DFT (r2SCAN) gives InNi3SbS2 [R-3m] a theoretical density of 6.99 g/cm³, an E_compound − E_competing phases of 67 meV atom⁻¹, an E_coh per atom of 3.93 eV atom⁻¹ and an electronic density of states at the Fermi level N(E_F) of 0.59 per eV per atom.
DFT (r2SCAN) predicts that In2Pr9As8(10-119) surface [R-3m] (remark: on (1 0 −1 19), next to In and Pr) has a r²SCAN barrier height E_b for dissociative chemisorption of gaseous H2 of 0.46 eV, a transition-state (TS) energy for H2 splitting at the r2SCAN level of 0.46 eV and a dissociative chemisorption energy of H2 with fragments on neighbouring sites at the r²SCAN level of -0.31 eV.
DFT (r2SCAN) gives Ta2ZrC [Cmmm] a theoretical density of 11.87 g/cm³, an E_compound − E_competing phases of 67 meV atom⁻¹, an E_coh per atom of 7.78 eV atom⁻¹ and an electronic density of states at the Fermi level N(E_F) of 0.55 per eV per atom.
DFT (r2SCAN) predicts that C14 Al2Zr (slab: large) (remark: −0.68 eV and −0.53 eV on other faces) has an E_ads(H) from r2SCAN of -0.81 eV.